{"formula": "Mg18Cd5SnTe24", "sg": "P2", "case": "(001) surface", "xc": "DFT-r2SCAN", "γ_surf [J m⁻²]": 0.3}
{"formula": "As4Cu6Li4Mg2S13(211) surface", "sg": "I-42m, no. 121", "xc": "DFT-r2SCAN", "remark": "may be polar", "γ_surf [J m⁻²]": 0.5}
{"formula": "BaY2F8 (barium yttrium fluoride)", "sg": "C2/m, no. 12", "case": "(021) facet", "xc": "DFT-r2SCAN", "γ_surf [J m⁻²]": 0.7}
{"formula": "Nb4Ge3", "sg": "I-43d", "case": "(110) surface", "xc": "DFT-PBEsol", "γ_surf [J m⁻²]": 2.0}
{"formula": "Co-Pt compound Co3Pt5", "sg": "Cmmm, no. 65", "case": "(221) facet", "xc": "DFT-r2SCAN", "γ_surf [J m⁻²]": 1.7}
{"formula": "CsF2GaO(130) surface", "sg": "Pbcm, no. 57", "xc": "DFT-r2SCAN", "γ_surf [J m⁻²]": 0.2}
{"formula": "TcGe (technetium germanide)", "sg": "P2_13, no. 198", "case": "(221) facet", "xc": "DFT-r2SCAN", "γ_surf [J m⁻²]": 2.0}
{"formula": "YWO4 (yttrium tungsten oxide)", "sg": "Cmmm, no. 65", "case": "(010) facet", "xc": "r²SCAN+U", "γ_surf [J m⁻²]": 0.9}
{"formula": "AsCa2LiSe(11-20) surface", "sg": "P6_3/mmc, no. 194", "xc": "r²SCAN+rVV10", "γ_surf [J m⁻²]": 0.9}
{"formula": "Ga4Te3S", "sg": "R3m", "case": "(01-18) surface", "xc": "r²SCAN+rVV10", "remark": "perhaps lowered by a distortion", "γ_surf [J m⁻²]": 0.5}
{"formula": "Li3AlSb2 (lithium aluminum antimonide)", "sg": "Cmce, no. 64", "case": "(010) facet", "xc": "r²SCAN+rVV10", "γ_surf [J m⁻²]": 0.5}
{"formula": "La-Ru compound La4Ru", "sg": "I4_1/amd, no. 141", "case": "(103) facet", "xc": "DFT-r2SCAN", "γ_surf [J m⁻²]": 0.8}
{"formula": "BInO3(10-11) surface", "sg": "P6_322, no. 182", "xc": "DFT-r2SCAN", "γ_surf [J m⁻²]": 1.3}
{"formula": "C3N4Ti8(001) surface", "sg": "I4/mmm, no. 139", "xc": "DFT-r2SCAN", "γ_surf [J m⁻²]": 1.8}
{"formula": "CoB", "sg": "Cmcm", "case": "(111) surface", "xc": "DFT-r2SCAN", "γ_surf [J m⁻²]": 2.2}
{"formula": "TaCoGe", "sg": "F-43m", "case": "(110) surface, no spin", "xc": "DFT-r2SCAN", "γ_surf [J m⁻²]": 2.8}
{"formula": "Pd-Au-Zn compound Pd8AuZn2", "sg": "C2/m, no. 12", "case": "(51-1) facet", "xc": "DFT-r2SCAN", "γ_surf [J m⁻²]": 1.4}
{"formula": "Cd3O5Si(10-14) surface", "sg": "R3m, no. 160", "xc": "DFT-r2SCAN", "γ_surf [J m⁻²]": 0.9}
{"formula": "Ra2S (radium sulfide)", "sg": "P-3m1, no. 164", "case": "(01-13) facet", "xc": "r²SCAN+D4", "γ_surf [J m⁻²]": 0.3}
{"formula": "AsBO5Sr(11-20) surface", "sg": "P3_1, no. 144", "xc": "DFT-r2SCAN", "γ_surf [J m⁻²]": 0.6}
{"formula": "CaCu5-type Fe5Th(30-31) surface", "xc": "DFT-r2SCAN", "γ_surf [J m⁻²]": 2.0}
{"formula": "Pd-Pb-Bi compound Pd3Pb3Bi4", "sg": "Cmcm, no. 63", "case": "(110) facet", "xc": "DFT-r2SCAN", "γ_surf [J m⁻²]": 0.5}
{"formula": "As2CdMgSr2Te(11-20) surface", "sg": "R3m, no. 160", "xc": "r²SCAN+rVV10", "γ_surf [J m⁻²]": 0.8}
{"formula": "LiCa7Mg16F48 (lithium calcium magnesium fluoride)", "sg": "P2, no. 3", "case": "(001) facet", "xc": "DFT-r2SCAN", "γ_surf [J m⁻²]": 0.7}